Ca2Co(SO3)3 (P-1) by Boltzmann equation in r2SCAN+U -> share of the lattice thermal conductivity that is tunnelling between modes at 300 K by the Boltzmann equation in r2SCAN+U 23.40 %, mean width of the phonons, as a share of their frequency, in r2SCAN+U at 300 K 3.0 %
mcbirneyite (copper(II) orthovanadate) by Boltzmann equation in r2SCAN+U -> share of the lattice thermal conductivity that is tunnelling between modes at 300 K by the Boltzmann equation in r2SCAN+U 14.88 %, mean width of the phonons, as a share of their frequency, at 300 K by the Boltzmann equation in r2SCAN+U 3.82 %
LiCrP2O7 (lithium chromium pyrophosphate) (C2, No. 5) by Boltzmann equation in r2SCAN+U -> share of the lattice thermal conductivity that is tunnelling between modes at 300 K by the Boltzmann equation in r2SCAN+U 17.12 %, mean width of the phonons, as a share of their frequency, at 300 K by the Boltzmann equation in r2SCAN+U 6.38 %
BaCr2O4 (Pmmn) by Boltzmann equation in r2SCAN+U -> share of the lattice thermal conductivity that is tunnelling between modes at 300 K by the Boltzmann equation in r2SCAN+U 2.59 %, mean width of the phonons, as a share of their frequency, at 300 K by the Boltzmann equation in r2SCAN+U 0.78 %
Cu2ZnO4 (I41/amd, No. 141) by Boltzmann equation in r2SCAN+U -> share of the lattice thermal conductivity that is tunnelling between modes at 300 K by the Boltzmann equation in r2SCAN+U 2.11 %, ratio of the best direction's lattice thermal conductivity to the worst's at 300 K by the Boltzmann equation in r2SCAN+U 4.60, lattice thermal conductivity in its worst direction at 300 K by the Boltzmann equation in r2SCAN+U 7.15 W/(m K), mean width of the phonons, as a share of their frequency, at 300 K by the Boltzmann equation in r2SCAN+U 1.18 %, mean lattice thermal conductivity in r2SCAN+U at 300 K 24.3 W/(m K)
KBaCd2V3O11 (P21/c) by Boltzmann equation in r2SCAN+U -> share of the lattice thermal conductivity that is tunnelling between modes at 300 K by the Boltzmann equation in r2SCAN+U 53.40 %, mean width of the phonons, as a share of their frequency, at 300 K by the Boltzmann equation in r2SCAN+U 4.89 %
MnTi2O2(PO4)2 (P21/c, No. 14) by Boltzmann equation in r2SCAN+U -> share of the lattice thermal conductivity that is tunnelling between modes at 300 K by the Boltzmann equation in r2SCAN+U 14.16 %, mean width of the phonons, as a share of their frequency, at 300 K by the Boltzmann equation in r2SCAN+U 2.08 %
CaCr2O(PO4)2 (Pnma, No. 62) by Boltzmann equation in r2SCAN+U -> share of the lattice thermal conductivity that is tunnelling between modes at 300 K by the Boltzmann equation in r2SCAN+U 21.88 %, mean width of the phonons, as a share of their frequency, at 300 K by the Boltzmann equation in r2SCAN+U 2.30 %
ScCr(BO3)2 (R-3, No. 148) by Boltzmann equation in r2SCAN+U -> share of the lattice thermal conductivity that is tunnelling between modes at 300 K by the Boltzmann equation in r2SCAN+U 1.25 %, mean width of the phonons, as a share of their frequency, at 300 K by the Boltzmann equation in r2SCAN+U 0.69 %
NiSnO3 (nickel stannate) (R-3, No. 148) by Boltzmann equation in r2SCAN+U -> share of the lattice thermal conductivity that is tunnelling between modes at 300 K by the Boltzmann equation in r2SCAN+U 1.78 %, mean width of the phonons, as a share of their frequency, at 300 K by the Boltzmann equation in r2SCAN+U 1.42 %
wolframite nickel tungstate by Boltzmann equation in r2SCAN+U -> share of the lattice thermal conductivity that is tunnelling between modes at 300 K by the Boltzmann equation in r2SCAN+U 3.20 %, mean width of the phonons, as a share of their frequency, at 300 K by the Boltzmann equation in r2SCAN+U 1.59 %
double perovskite La2MnTiO6 by Boltzmann equation in r2SCAN+U -> share of the lattice thermal conductivity that is tunnelling between modes at 300 K by the Boltzmann equation in r2SCAN+U 14.00 %, mean width of the phonons, as a share of their frequency, in r2SCAN+U at 300 K 3.6 %